{"formula": "TeSe2", "sg": "C2", "xc": "r2SCAN+rVV10", "rms displacement u_rms of Te along [100] at T = 298 K [Å]": 0.141, "√⟨u_b²⟩ of Te at 298 K [Å]": 0.138, "r.m.s. amplitude of thermal vibration of Te along the c-axis at T = 298 K [Å]": 0.119, "rms displacement u_rms of Se along [100] at T = 298 K [Å]": 0.158, "√⟨u_b²⟩ of Se at 298 K [Å]": 0.141, "r.m.s. amplitude of thermal vibration of Se along the c-axis at T = 298 K [Å]": 0.120}
{"formula": "YBO3", "sg": "R-3c", "case": "at 300 K", "xc": "DFT-r2SCAN", "median mean free path of heat carriers [nm]": 17, "median group speed of heat-conducting phonon modes [km s⁻¹]": 3.3, "median phonon lifetime (heat-carrying modes) [ps]": 4.8}